Simulation summary

When Cu₂SnIn in No. 164 (P3̄m1-ordered, unlike-pair fraction 50%) is calculated with DFT-LDA, the theoretical band gap is 0.00 eV. We ran r2SCAN meta-GGA on Fr9Bi2Sb in Immm (-0.75% biaxial strain in the (010) plane) and found that its theoretical band gap is 0.22 eV. We ran GGA-PBEsol on W₃N in No. 182 (at 6 GPa) and found that its theoretical band gap is 0.00 eV. When Cd₅ZrSc₄ in No. 123 is calculated with M06-SX, the theoretical band gap is 0.00 eV. We ran HSEsol on Ti₂TaS₂Se₄ in No. 8 and found that its theoretical band gap is 0.00 eV. When PdTa in No. 129 is calculated with HSEsol, the theoretical band gap is 0.00 eV. We ran SCAN on Al₃Au₂IrHf₃ in No. 189 (at 12 GPa) and found that its theoretical band gap is 0.00 eV. When RuCo₃ in No. 187 is calculated with PBEsol+DMFT, the theoretical band gap is 0.00 eV. We ran HSE06 hybrid DFT on Li2MoS4 in Fd-3m and found that its theoretical band gap is 1.62 eV. We ran r2SCAN meta-GGA on GeBi2Se2Te2 in R-3m (at 2 GPa) and found that its theoretical band gap is 0.00 eV. When Pb₄Ir₃ in No. 166 is calculated with DFT-LDA, the theoretical band gap is 0.00 eV. We ran GGA-PBEsol on In₃Ni₈Ag in No. 160 and found that its theoretical band gap is 0.00 eV.